Calculated properties

H interstitial in amorphous Sn-Zn-O (Sn:Zn = 1:2), E_F at the CBM, referenced to ½H₂; HISS (remark: a learned potential made the glass; the activation energy is too high, to judge by measurements on In-Ga-Zn oxides); standard deviation over samples of the lowest formation energy plus long-range migration barrier (charge +1): 0.17 eV
interstitial H in a non-crystalline In-Ga-Zn mixed oxide (In:Ga:Zn = 1:3:2 by moles of metal), E_F at the CBM, referenced to ½H₂; HISS (remark: a learned potential made the glass; the activation energy is too high, to judge by measurements); standard deviation over samples of the lowest formation energy plus long-range migration barrier (charge +1): 0.04 eV
H interstitial in amorphous In-Ga-O (In:Ga = 2:1), E_F at the CBM, referenced to ½H₂; HISS (remark: a learned potential made the glass; the activation energy is too high, to judge by measurements); standard deviation over samples of the lowest formation energy plus long-range migration barrier (charge +1): 0.09 eV
interstitial H in amorphous In-W oxide (In:W = 14:1), Fermi level at the conduction band minimum, against ½H2; HSE06 (relaxed in HSE06) (remark: a learned potential made the glass; the activation energy is too high, to judge by measurements on In-Ga-Zn oxides); standard deviation over samples of the lowest formation energy plus long-range migration barrier (charge +1): 0.11 eV